Calculations on Am(BH₄)₂ (Fdd2) with r²SCAN yield a magnitude of the Am spin magnetic moment with spin-orbit coupling of 5.96 μ_B and a net spin moment μS from a spin-orbit calculation of 6.86 μB per formula unit.